Calculated properties

According to PBEsol on HSE06 geometries, vanadium substituting for silicon in alpha-quartz SiO2 (charge 0, spin 1/2, about C2 symmetry, nucleus: V with 4 O at 1.76 to 1.77 Å, part of the defect and with the most spin) (remark: not checked against measurements) has a quadrupole coupling eQVzz/h of ⁵¹V of 6.75 MHz.

At the PBEsol on HSE06 geometries level, a substitutional vanadium dopant in Si (charge 0, spin 1/2, about D2d symmetry, nucleus: V with 4 Si at 2.45 to 2.46 Å, part of the defect and with the most spin) (remark: not checked against measurements; the ground state is unsure; not a gapped ground state in this method; sensitive to the k-mesh) shows a quadrupole coupling eQVzz/h of ⁵¹V of -1.67 MHz.